{"formula": "rhombohedral C1 Fe3 Ga1", "sg": "R-3m", "xc": "DFT-r2SCAN", "DOS at EF [per eV per atom]": 0.45}
{"formula": "trigonal Ba2 Mg12 Si7", "sg": "P-3", "xc": "DFT-r2SCAN", "mean Bader charge on barium atoms [e]": 1.21, "mean Bader charge on magnesium atoms [e]": 1.52, "mean Bader charge on silicon atoms [e]": -2.95}
{"formula": "orthorhombic C6H5F3N2OS", "sg": "Pnma", "xc": "r2SCAN+rVV10 shifted to the HSE06 gap", "refractive index for 589 nm light polarised parallel to the a-axis": 1.88, "refractive index nb at 589 nm": 1.54, "real part of the refractive index for E ∥ c at 589 nm": 1.96}
{"formula": "hexagonal Cu1 Ga3 Sn2 Y3", "sg": "P-62m", "xc": "DFT-r2SCAN", "theoretical Eg^SOC [eV]": 0.00}
{"formula": "Cs3Bi3NpSe8", "sg": "R-3m", "xc": "r2SCAN+rVV10", "size of the Bi NMR quadrupolar coupling CQ [MHz]": 85.6, "highest Bi NQR frequency [MHz]": 14.1}
{"formula": "orthorhombic Ca2 Cs3 H7", "sg": "Cmmm", "xc": "r2SCAN+rVV10", "V/N [Å^3/atom]": 21.0}
{"formula": "tetragonal NbO(PO4)", "xc": "DFT-r2SCAN", "CBM effective mass [m_0]": 2.60}
{"formula": "cubic Cl8 Rb6 Sr1", "sg": "Fm-3m", "xc": "r2SCAN+rVV10", "average Bader volume of Rb [Å³]": 28.6, "average Bader volume of Sr [Å³]": 18.6, "average Bader volume of Cl [Å³]": 38.5}
{"formula": "C2H18MgN2O12S2", "sg": "P-1", "xc": "r2SCAN+rVV10", "average Bader volume of N [Å³]": 12.6, "average Bader volume of H [Å³]": 2.8, "average Bader volume of Mg [Å³]": 4.6, "average Bader volume of C [Å³]": 7.8, "average Bader volume of S [Å³]": 3.5, "average Bader volume of O [Å³]": 16.5}
{"formula": "orthorhombic Ge3 Sr2 Zn1", "sg": "Fmmm", "xc": "DFT-r2SCAN", "V/N [Å^3/atom]": 24.5}
{"formula": "hexagonal Ac1 Pd1 Sb1", "sg": "P63/mmc", "xc": "r2SCAN+rVV10", "V/N [Å^3/atom]": 27.1}
{"formula": "orthorhombic Cs1 Pu1 Se3 Zn1", "sg": "Cmcm", "xc": "r2SCAN+rVV10", "CBM effective mass [m_0]": 4.30}